compound & system & functional & remark & result \\
\hline
TiN(111), with a full layer of O in the places of the next N, and H on one O in three & Ti atom (in Cl3Ti; bonded to 3 Cl, and to 3 O of the surface) of the adsorbed product of the step O-H* + TiCl4 → O-TiCl3* + HCl, coverage 1.08 per nm² & r2SCAN ΔSCF on r2SCAN+rVV10 geometries & its lab check passed, but had no case like this; an idealized termination; the product may have lower forms; less sure for a transition metal in a compound & Ti 2p3/2 core-level shift with respect to the substrate line 1.45 eV; Ti 2p3/2 XPS shift due to initial-state effects, measured from the substrate's own peak 1.71 eV; Ti 2p3/2 XPS shift due to final-state effects, measured from the substrate's own peak -0.26 eV \\
bare TiO$_2$ anatase (101) surface & surface Ti atom (bonded to 5 O, and to S of the adsorbate; 0.7 Å below the adsorbate-free surface's top heavy atom) beside intact adsorbed H2S, adsorbate coverage of 0.86 per nm² & PBEsol ΔSCF on r2SCAN+rVV10 geometries & its lab check passed, but had no case like this; less sure for a transition metal in a compound & Ti 2p3/2 core-level shift with respect to the substrate line -0.06 eV \\
clean C54-TiSi$_2$(001) & surface Ti atom (bonded to 8 Si, and to O of the adsorbate; 0.1 Å above the adsorbate-free surface's top heavy atom; one of 2 alike) beside intact adsorbed Si(OEt)4, adsorbate coverage of 0.64 per nm² & PBEsol ΔSCF on r2SCAN+rVV10 geometries & its lab check passed, but had no case like this; the thin slab distorts; the surface is metastable, as it has a lower form & Ti 2p3/2 core-level shift with respect to the substrate line 0.78 eV \\